PBEsol run on Ti5ZrSb2 (P-4m2) finished: formation energy = -0.4 eV per atom
r2SCAN run on (103)-oriented SnZr2O2 surface (I4/mmm) finished: surface energy = 1.0 J/m²
r2SCAN run on LiCo2Rh (F-43m) finished: formation energy = 0.0 eV per atom
r2SCAN run on InFeMg3N4 (Pna2_1) finished: formation energy = -0.6 eV per atom